At the RPBE ΔSCF on r2SCAN+rVV10 geometries level, a Ru atom (in C8H10O2Ru; bonded to 6 C, and to 2 Ru of the surface) of the adsorbed product of the step Ru(dmbd)(CO)3 → Ru(dmbd)(CO)2* + CO* (dmbd = 2,3-dimethylbutadiene) on Ru(0001) surface with a 1/4 ML p(2×2) oxygen adlayer in hcp hollow sites (at a coverage of 0.99/nm²) (remark: not checked against measurements; the product may have lower forms; less sure for a transition metal in a compound) shows a core-level Ru 3d5/2 binding-energy shift (relative to Ru bonded to 7 C in gaseous Ru(dmbd)(CO)3, after adding the adsorbate-free surface's work function) of -2.13 eV.
At the RPBE ΔSCF on r2SCAN+rVV10 geometries level, a Ru atom (in C14H17Ru; bonded to 8 C, and to 2 Al and Ru of the surface) of reacted Ru(EtCp)2 (split into C14H17Ru (on Al and Ru) and H (on Ru)) on bare RuAl(110) (coverage 1.00 per nm²) (remark: its lab check passed, but had no case like this; other products may be lower; less sure for a transition metal in a compound) shows a Ru 3d5/2 core-level shift with respect to the substrate line of 1.30 eV.
At the r2SCAN ΔSCF on r2SCAN+rVV10 geometries level, a Ru atom (bonded to 7 C, and to 3 W of the surface) of intact adsorbed (2,4-dimethylpentadienyl)(ethylcyclopentadienyl)ruthenium on clean (110) surface of tungsten (at a coverage of 0.88/nm²) (remark: not checked against measurements; partly dissociated, with a bond stretched by over 18%; less sure for a transition metal in a compound) shows a core-level Ru 3d5/2 binding-energy shift (relative to Ru bonded to 10 C in gaseous Ru(EtCp)(dmpd), after adding the adsorbate-free surface's work function) of -0.62 eV, an initial-state part of the Ru 3d5/2 shift (relative to Ru bonded to 10 C in gaseous Ru(EtCp)(dmpd), after adding the adsorbate-free surface's work function) of 2.10 eV and a final-state (screening) part of the Ru 3d5/2 shift (relative to Ru bonded to 10 C in gaseous Ru(EtCp)(dmpd), after adding the adsorbate-free surface's work function) of -2.72 eV.